| crystal | system | functional | remark | result |
|---|---|---|---|---|
| aqueous conversion of [Fe(NH3)(OH)(H2O)3]⁺ (trigonal bipyramidal, quintet) to [Fe(NH3)(OH)(H2O)4]⁺ (octahedral, quintet) | mass-balanced with liquid-phase water | r2SCAN-D4/SMD//B3LYP-D4 with no outer waters | not checked against measurements | standard Gibbs energy change at 25 °C 3.0 kJ mol⁻¹ |
| layered hexagonal (held flat) AlN with Mg on 8.33% of the cation sites and Si on 8.33% of the cation sites | stress-free, one quasi-random Al40Mg4Si4N48 cell | LDA | not checked against measurements | relative energy (wurtzite phase = 0) 172.0 meV per formula unit |
| 2H-WS2 (P63/mmc) with Ta on 12.5% of the W sites (2.3×10²¹ cm⁻³) | bulk layered crystal, periodic array of neutral dopants, at the undoped r2SCAN+rVV10 lattice, no spin-orbit coupling | HSE06 on r2SCAN+rVV10 geometries | not checked against measurements | Fermi level depth below the valence band maximum (undoped host, rigid-band approximation, same hole concentration) 0.745 eV; rigid-band density of states at the Fermi level of the undoped host at the same hole concentration 9.6e+21 per eV per cm³ |
| H2 adsorbed on δ-Ni2Si(100) (b < a < c setting) with Ni termination | - | RPBE//rev-vdW-DF2 | the same calculation in rev-vdW-DF2 missed its lab check | adsorption energy, with more negative values meaning stronger binding -0.37 eV |